When an In atom (with a share of the trapped electrons; neighbours O at 2.08, 2.14, 2.19 and 2.21 Å; nearest metal In at 2.93 Å; 2.53 Å from the defect) at interstitial H (charge -1; as a hydroxyl; nearest metals Ga at 2.3 Å, In at 2.5 Å, In at 2.7 Å, In at 2.7 Å and In at 2.9 Å) in amorphous In-Ga mixed oxide with a molar In-to-Ga ratio of 1:1 is calculated with LAK ΔSCF on r²SCAN geometries (remark: not checked against measurements; a learned potential made the glass; metals trap two of the electrons, and in HSE06 such forms are almost never as stable as charge +1; without the cell's charged background, about 0.2 eV higher per unit of positive charge), the core-level In 3d binding-energy shift (relative to its element's mean in the defect-free film) is -0.49 eV.
We ran optB88-vdW//r²SCAN+rVV10 on HfCl4 adsorbed on a full inhibitor layer of acetylacetone (enol) (bound by Hacac → C5H7O2* + ½ H2; 2.4 per nm²), less one molecule per cell, on clean (111) surface of platinum (supercell area of 1.67 nm²) (remark: not checked against measurements) and found that its molecular adsorption energy (negative if bound) is -1.78 eV.